DFT results

At the HISS level, In₂AlGaSe₄ (I-42m) (remark: without LO-TO splitting) shows an ω_max(Γ) of 411 1/cm.

At the PBEsol level, cadmium hafnate (CdHfO₃) (R-3) (+2.4% isotropic strain within the (10-10) plane) (remark: without LO-TO splitting) shows an ω_max(Γ) of 627 1/cm.